Simulation summary

Within r2SCAN+rVV10 on r2SCAN geometries, Y interstitial in a-Si3N4 (mean of per-cell minimum-energy sites) (remark: not checked against measurements; a learned potential made the glass; the guest binds to a flaw of the glass in some cells; an electronic state is unsure; charge or spin leaves the guest in some cells) is found to have a (+/0) thermodynamic transition level above the valence band edge of 2.27 eV.
A Zn atom (neighbours O at 1.92, 1.93 and 2.02 Å; H at 1.60 Å; nearest metal Zn at 2.64 Å; 1.6 Å from the defect) at an O vacancy holding two H (charge +2; as one H on metal and a hydroxyl; the missing O was bonded to 2 In and 2 Zn; nearest metals Zn at 1.8 Å, Zn at 2.3 Å, In at 2.5 Å, In at 2.6 Å and Zn at 2.8 Å) in non-crystalline In-Zn oxide of metal composition In:Zn = 1:3 was studied in r2SCAN ΔSCF (remark: not checked against measurements; a learned potential made the glass; without the cell's charged background, about 0.2 eV higher per unit of positive charge), where its ΔEB(Zn 2p) with respect to the pristine-film Zn average equals 0.34 eV.
An O atom (bonded to 1 Si at 1.59 Å and 1 Y at 2.17 Å with an angle of 139°; 0.5 Å into the amorphous SiO2 from the interface) in a stack of a-Y2O3 on a-SiO2 was studied in PBEsol ΔSCF on HSE06 geometries (remark: atoms' shifts narrowly missed their lab check; one small model of the interface; includes this model's interface dipole), where its core-level shift (CLS) of O 1s from its mean binding energy at interior sites of the amorphous Y2O3 equals 0.93 eV, its O 1s binding-energy shift in the initial-state approximation, referenced to the mean line inside the amorphous Y2O3 layer equals 0.06 eV and its O 1s binding-energy shift due to final-state effects (reference: average line inside the amorphous Y2O3 film) equals 0.87 eV.
Within detailed balance with unit sticking on rev-vdW-DF2, Co(0001) with adsorbed N2 (remark: this method missed its lab check on binding energies) is found to have a log₁₀ of the desorption rate coefficient in s⁻¹ at 200 °C of 9.7, a log₁₀ of the desorption rate coefficient in s⁻¹ at 300 °C of 10.6 and a log₁₀ of the desorption rate coefficient in s⁻¹ at 400 °C of 11.2.
Within r2SCAN, an In atom (bonded to 5 O; 3.77 Å from the defect) at interstitial H (charge +1; as a hydroxyl; nearest metals In at 2.5 Å, Ga at 2.6 Å, Ga at 2.7 Å, Zn at 2.7 Å and In at 3.0 Å) in InGaZnO4 in the amorphous state (remark: such values missed their lab check, which had only other elements; a learned potential made the glass) is found to have a ¹¹⁵In nuclear quadrupole coupling constant (C_Q) of -260 MHz and a ηQ of 0.30.
A substitutional Mg impurity at the Hf site complexed with a substitutional Si impurity at the Hf site in m-HfO2 (charge state -2) was studied in r2SCAN (remark: such values missed their lab check), where its O 1s XPS binding energy shift from the pristine host (initial-state approximation, one atom 1.0 Å away from the defect center) equals -0.38 eV, its O 1s XPS binding energy shift from the pristine host (initial-state approximation, one atom 1.7 Å away from the defect center) equals -0.49 eV, its initial-state O 1s core-level binding-energy shift relative to the perfect crystal (single atom 2.5 Å from the defect center, lower value of the 2 inequivalent sites at that distance) equals -0.80 eV, its initial-state O 1s core-level binding energy shift relative to the pristine crystal for an atom 2.5 Å from the defect center (higher value of 2 inequivalent site types at that distance) equals 0.21 eV, its O 1s XPS binding energy shift from the pristine host (initial-state approximation, one atom 2.7 Å away from the defect center) equals -0.98 eV and its O 1s XPS binding energy shift from the pristine host (initial-state approximation, one atom 2.8 Å away from the defect center) equals -0.85 eV.
An O atom (bonded to 1 In and 2 Ga at 1.84 to 2.18 Å) in amorphous oxide with a metal composition of In:Ga:Zn = 2:2:1 (quenched structure 8, no defects) was studied in r2SCAN (remark: such values missed their lab check; a learned potential made the glass), where its ¹⁷O quadrupole coupling C_Q (eQV_zz/h) equals 5.32 MHz and its ηQ equals 0.19.
Within LAK on r2SCAN geometries, an In atom (neighbours O at 2.12, 2.13, 2.13, 2.15 and 2.18 Å; nearest metal Zn at 2.98 Å; 4.74 Å from the defect) at an O vacancy (charge +1; the missing O was bonded to 1 In and 2 Zn; nearest metals In at 1.7 Å, Zn at 2.1 Å, Zn at 2.7 Å, In at 3.6 Å and In at 3.6 Å) in non-crystalline In-Zn oxide of metal composition In:Zn = 5:1 (remark: not checked against measurements; a learned potential made the glass; the isotropic part lacks core polarization; this form is never the stable one in HSE06) is found to have an isotropic hyperfine parameter a for In-115 of 62.4 MHz, a smallest-magnitude principal value of the ¹¹⁵In hyperfine tensor of 59.4 MHz, an intermediate-magnitude principal value of the ¹¹⁵In hyperfine tensor of 59.6 MHz and a largest-magnitude principal value of the ¹¹⁵In hyperfine tensor of 68.2 MHz.
Within ωB97X-D3(BJ), gaseous RuBr2(CO)3⁺ (doublet, cation of: dibromotricarbonylruthenium) is found to have a stockholder (Hirshfeld) charge on Ru of 0.42 e, a partial charge per Br atom (Hirshfeld) of 0.07 e, a Hirshfeld fragment charge of each CO ligand of 0.15 e, a net Hirshfeld spin population at the Ru site of 0.01, a per-atom Br Hirshfeld spin population of 0.49 and a Hirshfeld spin population on each CO ligand of 0.00.
Within ωB97M-V/SMD//B3LYP-D4, the aqueous cleavage of the Ti-N bond of Ti(OH)3-NH2 (a cluster model of the oxidised surface of a nitride of Ti) by HF2⁻ (3 further explicit waters, etchant at 1 mol/L, a path on which the metal first binds the new group) (remark: this method missed its lab check; includes the metal's uptake of water; the metal may hold too few waters) is found to have a relative electronic energy of the pre-reactive complex (separated reactants set to zero) of -75.1 kJ mol⁻¹, a ΔE_elec of TS1 (Ti-F formation) vs. separated reactants of -61.0 kJ mol⁻¹, an electronic energy of intermediate I1 (bond retained, non-aqua ligand newly attached to the metal) measured from the separated-reactant limit of -115.9 kJ mol⁻¹, an electronic energy of transition state 2, where the titanium–fluorine bond forms, relative to infinitely separated reactants of -93.6 kJ mol⁻¹, an IM2 electronic energy vs. isolated reactants (non-water ligand added to metal, target bond unbroken) of -144.4 kJ mol⁻¹ and an E_elec(TS3, Ti–N cleavage) − ΣE_elec(isolated reactants) of -108.2 kJ mol⁻¹.
Within HSE06 (partly with r2SCAN force constants) + T-matrix and Boltzmann transport, a substitutional O impurity at the P site in InP (charge state +1, free-carrier scattering neglected, defect concentration 1 × 10²⁰ cm⁻³) (remark: the same calculation in r2SCAN missed its lab check on dopants that give free carriers; the defect's scattering is probably a little low; the change in the bonds probably reaches beyond the atoms calculated) is found to have a ⟨τph-def⁻¹⟩ at 0.5 THz (IFC perturbation only) of 0.0032 ns⁻¹, a ⟨τph-def⁻¹⟩ at 1 THz (IFC perturbation only) of 0.15 ns⁻¹, a ⟨τph-def⁻¹⟩ at 1.5 THz (IFC perturbation only) of 2.3 ns⁻¹, a ⟨τph-def⁻¹⟩ at 2 THz (IFC perturbation only) of 17 ns⁻¹ and a ⟨τph-def⁻¹⟩ at 3 THz (IFC perturbation only) of 27 ns⁻¹.
Ba-substituted polar orthorhombic HfO2 with Ba on 3.12% of cation sites and 1.56% of the O sites vacant to compensate it (uniform switching with polar-spacer interchange, (111) film, ε_biax = +2%, one quasirandom Hf31BaO63 cell) was studied in PBEsol (remark: not checked against measurements), where its barrier height for polarization switching equals 63.6 meV per formula unit, its energy of the switched state referenced to the as-built state, dopants staying on the same sites equals 16.8 meV per formula unit and its spontaneous polarisation along c, taken as half the switched charge equals 45.3 μC/cm².
Reacted Si(nPr)Cl3 (split into C3H7ClSi (on O and Ru) and 2 × Cl (on Ru)) on (2×2)-O/Ru(0001) (0.25 ML, hcp hollow) (θ = 0.99 nm⁻²) was studied in r2SCAN on r2SCAN+rVV10 geometries (remark: other products may be lower), where its adsorbate-modified work function equals 4.88 eV.
Within optB88-vdW//r2SCAN+rVV10, (1-ethyl-1,4-cyclohexadiene)(ethylbenzene)ruthenium adsorbed on a full inhibitor layer of bis(dimethylamino)dimethylsilane (bound by SiMe2(NMe2)2 → SiC4H12N* + C2H6N*; 1.1 per nm²), less one molecule per cell, on bare TiN(100) (1.78 nm² cell) (remark: not checked against measurements) is found to have an adsorption energy for molecular (undissociated) adsorption, negative if favorable of -1.34 eV.
Within r2SCAN on HSE06 geometries, Zn on a lattice site complexed with Zn on a lattice site in Si (charge 0, spin 1, about D3d symmetry, nucleus: Si with 4 Si at 2.36 Å, 4.42 Å from the atom with the most spin, mean of 6 alike) (remark: the ground state is unsure; probably depends on the cell's size) is found to have a Voronoi spin population of the atom of 0.002 electrons.
Within rev-vdW-DF2, Ta(CH3)(NH2)Cl2 adsorbed on the nitrogen-terminated (10-11) face of epsilon-phase TaN (remark: some starts fell apart, so it may be short-lived) is found to have a sum of net atomic Bader charges over the adsorbate of -0.48 e, a work function change upon adsorption at one adsorbate per 1.12 nm² of 0.38 eV and a highest-frequency harmonic mode of the adsorbate of 3387 cm^-1.